diffusion of the Ni self-interstitial in bulk CsCl-type NiAl
functional: DFT (PBEsol)
remark: not checked against measurements
migration barrier: 0.20 eV

W₂N (ditungsten nitride) [I4₁/amd], Cu interstitial migration
functional: HSE06 on r2SCAN geometries
remark: not checked against measurements; the host's order may not be its lowest; a hybrid on so coarse a k-mesh is unreliable in a metal
migration barrier (within the (001) plane): 2.22 eV

TiSi₂ (titanium disilicide) [Fddd], Au interstitial migration, c > b > a
functional: optB86b-vdW on r2SCAN geometries
remark: not checked against measurements
migration barrier (along [110]): 0.87 eV
migration barrier (in all three dimensions): 0.95 eV
solution energy at the highest saddle (against bulk Au): 4.09 eV

diamond cubic silicon [Fd-3m], Co interstitial migration, path: the lowest for long-range travel, charge +1
functional: DFT (PBEsol)
migration barrier: 0.37 eV

ZrSi [Cmcm], interstitial Zr
functional: DFT (PBEsol)
remark: the same calculation in r2SCAN missed its lab check on diffusion in compounds; its lowest form is Zr on Si's site plus Si interstitial; a lower path may exist
migration barrier (along a): 1.35 eV
activation energy of diffusion, formation plus migration (along a, stoichiometric crystal at 300 °C): 9.34 eV
migration barrier counted from the lowest metastable state on its path (along a): 0.49 eV
migration barrier (along b): 1.52 eV
activation energy of diffusion, formation plus migration (along b, stoichiometric crystal at 300 °C): 9.52 eV
migration barrier counted from the lowest metastable state on its path (along b): 0.67 eV

TaC (tantalum carbide) [Fm-3m], Al diffusion by exchange with a vacancy, substitutional on the C site, paired with V_C
functional: r2SCAN meta-GGA
remark: not checked against measurements; activation energies built on it missed their lab check
migration barrier (in all three dimensions): 2.29 eV
top of the highest hop in which the guest moves (above the lowest guest-vacancy pair): 2.14 eV

Ti₅Si₃ (pentatitanium trisilicide) [P6₃/mcm], Li interstitial migration
functional: PBEsol on r2SCAN geometries
remark: not checked against measurements
migration barrier (along [001]): 0.22 eV
migration barrier (in all three dimensions): 2.22 eV
solution energy at the highest saddle (against bulk Li): 2.10 eV

Al₃Nb (niobium trialuminide) [I4/mmm], Al vacancy, tetragonal D0_22-ordered, space group I4/mmm (No. 139)
functional: r2SCAN meta-GGA
remark: this method missed its lab check on diffusion in compounds
migration barrier (in the basal plane): 1.05 eV
activation energy of diffusion, formation plus migration (in the basal plane, stoichiometric crystal at 300 °C): 3.13 eV
migration barrier counted from the lowest metastable state on its path (in the basal plane): 0.59 eV
migration barrier (along c): 1.33 eV
activation energy of diffusion, formation plus migration (along c, stoichiometric crystal at 300 °C): 3.41 eV

Ti atom adsorbed on the Al-terminated (103) surface of D0_22 Al₃Ti, bulk-truncated surface, most stable termination
functional: RPBE
remark: the same calculation in r2SCAN missed its lab check on pure metals' adatoms; its lowest form is Ti on Al's site plus Al adatom; a lower path may exist; uses lower magnetic states in which it wasn't relaxed; this ideal face wouldn't be stable in equilibrium
migration barrier (across [010]): 1.77 eV
activation energy of diffusion, formation plus migration (across [010], stoichiometric crystal at 300 °C): 2.64 eV
migration barrier counted from the lowest metastable state on its path (across [010]): 1.27 eV

AuAl₂ (purple plague) [Fm-3m], Au self-interstitial
functional: r2SCAN meta-GGA
remark: this method missed its lab check on diffusion in compounds
migration barrier: 1.40 eV
activation energy of diffusion, formation plus migration (stoichiometric crystal at 300 °C): 2.88 eV

NbC (niobium carbide) [Fm-3m], Cu diffusion by exchange with a vacancy, substitutional on the Nb site, paired with V_Nb
functional: RPBE on r2SCAN geometries
remark: not checked against measurements; the ideal crystal is unstable in this method; activation energies built on it missed their lab check
migration barrier (in all three dimensions): 3.69 eV
top of the highest hop in which the guest moves (above the lowest guest-vacancy pair): 0.23 eV

3C-silver, B interstitial migration, path: the lowest for long-range travel
functional: DFT (PBEsol)
migration barrier: 0.98 eV

NiSi [Pnma], Ag migration by the vacancy mechanism, on Ni's site, paired with a vacancy of Ni, axes b < a < c
functional: RPBE on r2SCAN geometries
remark: not checked against measurements; an upper bound; activation energies built on it missed their lab check
migration barrier (along [010]): 2.39 eV
upper bound on the migration barrier (in all three dimensions): 2.45 eV
top of the highest hop in which the guest moves (above the lowest guest-vacancy pair): 1.01 eV

diffusion of the Si vacancy along the coincidence interface of tetragonal MoSi2(110) with bcc Ta(110), matched at 3:7 surface cells, rotated by 24.7°, Ta strained by 1.4% and -3.1%
functional: RPBE
remark: the same calculation in r2SCAN missed its lab check; an idealized interface
migration barrier (along [-111]): 0.74 eV
migration barrier (in the plane, perpendicular to [-111]): 0.74 eV
migration barrier in the easiest direction minus the bulk's: 0.21 eV
migration barrier in the easiest direction minus the bulk's, plus the segregation energy: -0.32 eV

diffusion of the Si self-interstitial along the coincidence interface of C54 TiSi2(001) with bcc Ta(110), matched at 6:15 surface cells, rotated by 10.7°, Ta strained by 1.6% and 0.2%, with a the shortest axis and c the longest
functional: RPBE
remark: the same calculation in r2SCAN missed its lab check; an idealized interface; metastable, as the host can rebuild around the defect; may depend on the cell's width
migration barrier (along [110]): 1.12 eV
migration barrier (in the plane, perpendicular to [110]): 1.12 eV
migration barrier in the easiest direction minus the bulk's: 1.03 eV
migration barrier in the easiest direction minus the bulk's, plus the segregation energy: -0.78 eV

face-centered cubic iridium, vacancy-mediated Re diffusion on the Ir sublattice, path: the lowest for long-range travel
functional: DFT (PBEsol)
migration barrier: 3.52 eV